{"formula": "the reaction Ta((CH3)3CN)(N(CH3)2)3* → Ta(CH3C(CH2)(CH3)N)(N(CH3)2)3* + H* on N-terminated ε-TaN(10-11)", "xc": "harmonic transition-state theory on rev-vdW-DF2", "remark": "this method missed its lab check on barriers", "log10 kf(200 °C) in s⁻¹": 9.9, "log10 kf(300 °C) in s⁻¹": 10.4, "log10 kf(400 °C) in s⁻¹": 10.7, "log10 of the reverse reaction rate per site in s⁻¹ at unit coverages and 300 °C": 3.0, "log10 of the reactive sticking probability at 300 °C": 0.0}
{"formula": "elementary step CF* -> C* + F* on the Ir(100) surface", "xc": "harmonic transition-state theory on optB88-vdW//rev-vdW-DF2", "remark": "the same calculation in rev-vdW-DF2 missed its lab check on barriers", "log10 kf(200 °C) in s⁻¹": -0.3, "log10 kf(300 °C) in s⁻¹": 2.1, "log10 kf(400 °C) in s⁻¹": 3.7, "log10 of the reverse reaction rate per site in s⁻¹ at unit coverages and 300 °C": 1.5}
{"formula": "reaction of adsorbed TiBr2 with adsorbed hydrogen to form adsorbed TiBr and adsorbed HBr on Si/Ti-terminated C54-TiSi2(131), with cell axes ordered a < b < c", "xc": "harmonic transition-state theory on RPBE//rev-vdW-DF2", "remark": "no saddle, and the path may rise further", "log10 of the site-normalized forward rate constant in s⁻¹ at unit coverages, 200 °C": -12.6, "log10 of the site-normalized forward rate constant in s⁻¹ at unit coverages, 300 °C": -8.0, "log10 of the site-normalized forward rate constant in s⁻¹ at unit coverages, 400 °C": -4.7, "log10 of the reverse reaction rate per site in s⁻¹ at unit coverages and 300 °C": 11.0}
{"formula": "the reaction Al(N(CH3)2)3* → Al(N(CH3)2)2* + N(CH3)2* on Al/Ni-terminated NiAl(110) precovered with 8.5 CO per nm²", "case": "1.64 nm² cell", "xc": "harmonic transition-state theory on rev-vdW-DF2", "remark": "this method missed its lab check on clean surfaces' barriers; the surface itself rearranges; may be too fast, as any rise to the separated fragments isn't counted", "log10 kf(200 °C) in s⁻¹": 0.6, "log10 kf(300 °C) in s⁻¹": 2.2, "log10 kf(400 °C) in s⁻¹": 3.4}
{"formula": "the reaction Ru(CH2CHCHCH2)(PhEt)* → Ru(CH2CHCHCH)(PhEt)* + H* on Ru(10-15) precovered with 11.8 H per nm²", "case": "1.69 nm² cell, PhEt: ethylbenzene", "xc": "harmonic transition-state theory on optB88-vdW//rev-vdW-DF2", "remark": "the same calculation in rev-vdW-DF2 missed its lab check on clean surfaces' barriers; an adsorbate's ring lies on the surface, and has nearly left its metal; the barrier may be too low, as DFT didn't follow the whole path; may be too fast, as any rise to the separated fragments isn't counted", "log10 kf(200 °C) in s⁻¹": 6.2, "log10 kf(300 °C) in s⁻¹": 7.4, "log10 kf(400 °C) in s⁻¹": 8.2}
{"formula": "H2(a) → 2 H(a) over Rh(211) predosed with O to 7.5 atoms/nm²", "case": "slab area 1.07 × 10⁻¹⁴ cm² per cell", "xc": "harmonic transition-state theory on optB88-vdW//rev-vdW-DF2", "remark": "the same calculation in rev-vdW-DF2 missed its lab check on clean surfaces' barriers", "log10 kf(200 °C) in s⁻¹": 12.8, "log10 kf(300 °C) in s⁻¹": 12.9, "log10 kf(400 °C) in s⁻¹": 12.9, "log10 of the reverse reaction rate per site in s⁻¹ at unit coverages and 300 °C": 10.7}
{"formula": "surface reaction SiH3N(CH3)2* → N(CH3)2* + SiH3* on the Si termination of HfSi(210) indexed with b < c < a", "xc": "harmonic transition-state theory on rev-vdW-DF2", "remark": "this method missed its lab check on barriers", "log10 kf(200 °C) in s⁻¹": 7.3, "log10 kf(300 °C) in s⁻¹": 8.3, "log10 kf(400 °C) in s⁻¹": 9.0, "log10 of the reverse reaction rate per site in s⁻¹ at unit coverages and 300 °C": 7.7, "log10 of the reactive sticking probability at 300 °C": 0.0}
{"formula": "the reaction SiH3Cl* → SiH2Cl* + H* on Si-terminated CoSi2(111) precovered with 3.6 CO per nm²", "case": "1.12 nm² cell", "xc": "harmonic transition-state theory on RPBE//rev-vdW-DF2", "remark": "DFT didn't follow the whole path; the reactant is unbound in this method, so this means little", "log10 kf(200 °C) in s⁻¹": 3.4, "log10 kf(300 °C) in s⁻¹": 4.8, "log10 kf(400 °C) in s⁻¹": 5.9}
{"formula": "the reaction Al(CH3CH(CH2)CH3)3Cl* + RuCl(CO)3* → Al(CH3CH(CH2)CH3)2Cl* + Ru(CH3CH(CH2)CH3)Cl(CO)3* on Al/Ru-terminated RuAl(110)", "xc": "harmonic transition-state theory on optB88-vdW//rev-vdW-DF2", "remark": "the same calculation in rev-vdW-DF2 missed its lab check on barriers; a much lower path may exist", "log10 of the site-normalized forward rate constant in s⁻¹ at unit coverages, 200 °C": -6.2, "log10 of the site-normalized forward rate constant in s⁻¹ at unit coverages, 300 °C": -2.6, "log10 of the site-normalized forward rate constant in s⁻¹ at unit coverages, 400 °C": -0.1}
{"formula": "the reaction Zr(cyclo[C(CH3)CHCCHCH])(CH3O)(MeCp)(CH3)* → Zr(CH3O)(MeCp)(CH3)* + cyclo[C(CH3)CHCCHCH]* on Al-terminated D023-ZrAl3(110)", "xc": "harmonic transition-state theory on rev-vdW-DF2", "remark": "this method missed its lab check on barriers", "log10 kf(200 °C) in s⁻¹": 9.9, "log10 kf(300 °C) in s⁻¹": 10.7, "log10 kf(400 °C) in s⁻¹": 11.2, "log10 of the reverse reaction rate per site in s⁻¹ at unit coverages and 300 °C": 8.9}
{"formula": "Si3H8* + Cl* → SiH3SiH2SiH2* + HCl* on Si-terminated tetragonal WSi2(112) at a precoverage of 8.0 Cl/nm²", "case": "slab area 1.24 × 10⁻¹⁴ cm² per cell", "xc": "harmonic transition-state theory on RPBE//rev-vdW-DF2", "remark": "the surface itself rearranges; the layer rearranges into a lower form than its reference; the layer has a lower arrangement that the search missed; the barrier may be too high, as the path starts above the reactants' lowest state; the layer rearranges into a higher form than its reference, and a lower one may exist; may include a further rebuilding of the surface", "log10 of the site-normalized forward rate constant in s⁻¹ at unit coverages, 200 °C": -16.3, "log10 of the site-normalized forward rate constant in s⁻¹ at unit coverages, 300 °C": -11.4, "log10 of the site-normalized forward rate constant in s⁻¹ at unit coverages, 400 °C": -8.0, "log10 of the reverse reaction rate per site in s⁻¹ at unit coverages and 300 °C": -4.1}
{"formula": "dissociation step *CH3OH → *CH3 + *OH on Cl/Mo(110) with 8.9 Cl atoms per nm² already on the surface", "case": "slab area 1.12 × 10⁻¹⁴ cm² per cell", "xc": "harmonic transition-state theory on r2SCAN+rVV10//rev-vdW-DF2", "remark": "the same calculation in rev-vdW-DF2 missed its lab check on clean surfaces' barriers; the layer rearranges into a higher form than its reference, and a lower one may exist", "log10 kf(200 °C) in s⁻¹": -3.7, "log10 kf(300 °C) in s⁻¹": -1.1, "log10 kf(400 °C) in s⁻¹": 0.7, "log10 of the reverse reaction rate per site in s⁻¹ at unit coverages and 300 °C": -3.6, "base-10 logarithm of the reaction probability per incident gas molecule at 300 °C, if not blocked by the layer": -13.7}
{"formula": "elementary step CH3NH2* → CH3* + NH2* over Al/Cu-terminated η2-CuAl(001) with lattice axes ordered b < c < a", "xc": "harmonic transition-state theory on RPBE//rev-vdW-DF2", "log10 kf(200 °C) in s⁻¹": -6.1, "log10 kf(300 °C) in s⁻¹": -2.7, "log10 kf(400 °C) in s⁻¹": -0.3, "log10 of the reverse reaction rate per site in s⁻¹ at unit coverages and 300 °C": -12.4, "log10 of the reactive sticking probability at 300 °C": -13.0}
{"formula": "CCCHCCC* → CCHCC* + C2* on the Al/Ir-terminated IrAl(110) surface with 15.6 preadsorbed Al atoms/nm²", "case": "slab area 1.02 × 10⁻¹⁴ cm² per cell", "xc": "harmonic transition-state theory on optB88-vdW//rev-vdW-DF2", "remark": "the same calculation in rev-vdW-DF2 missed its lab check on clean surfaces' barriers; the surface itself rearranges; an adsorbed state may be short-lived; the barrier may be too high, as the path starts above the reactants' lowest state", "log10 kf(200 °C) in s⁻¹": -7.7, "log10 kf(300 °C) in s⁻¹": -3.9, "log10 kf(400 °C) in s⁻¹": -1.3, "log10 of the reverse reaction rate per site in s⁻¹ at unit coverages and 300 °C": 0.1}
{"formula": "reaction Ni(iPr-amd)2* + H* → Ni(iPr-amd)* + HiPr-amd* on Ni/Si-terminated NiSi(111) precovered with 2.6 H per nm²", "case": "1.54 nm² cell, HiPr-amd: N,N'-diisopropylacetamidine, iPr-amd: N,N'-diisopropylacetamidinate", "xc": "harmonic transition-state theory on RPBE//rev-vdW-DF2", "remark": "the layer rearranges into a higher form than its reference, and a lower one may exist; a lower path may have been missed; may be too fast, as any rise to the separated fragments isn't counted", "log10 of the site-normalized forward rate constant in s⁻¹ at unit coverages, 200 °C": 6.1, "log10 of the site-normalized forward rate constant in s⁻¹ at unit coverages, 300 °C": 7.3, "log10 of the site-normalized forward rate constant in s⁻¹ at unit coverages, 400 °C": 8.1}
{"formula": "*CH2CH → *CH2 + *CH on the Al-terminated (10-11) facet of Ni2Al3", "xc": "harmonic transition-state theory on optB88-vdW//rev-vdW-DF2", "remark": "the same calculation in rev-vdW-DF2 missed its lab check on barriers", "log10 kf(200 °C) in s⁻¹": 2.9, "log10 kf(300 °C) in s⁻¹": 4.8, "log10 kf(400 °C) in s⁻¹": 6.2, "log10 of the reverse reaction rate per site in s⁻¹ at unit coverages and 300 °C": -6.7}